DFT results

According to rev-vdW-DF2, the band of the N-C stretch of CH2 bonded to C and N (mixed with the N-C stretch of CH3 bonded to N; the higher in wavenumber of 2 such; 2 modes per cell) at the reacting site after the step Hf(NEtMe)4 → Hf(NEtMe)3* + NEtMe* on bare Si(100), with buckled dimers (p(2×2)) (1.2 nm² cell) (remark: not checked against measurements; the product may have lower forms) has an infrared intensity I⊥ (per cell, field perpendicular to the surface plane) of 15 km/mol.
According to DFT-PBEsol, the band of the umbrella of CH3 bonded to O (mixed with the antisymmetric deformation of CH3 bonded to O; 8 modes per cell) on α-cristobalite SiO2(101) with 4.9 OCH3 per nm² (1.6 nm² cell) (remark: not checked against measurements; rough, from few k-points) has an integrated IR absorption intensity per cell, summed over both in-plane polarisations of 1.3 km/mol.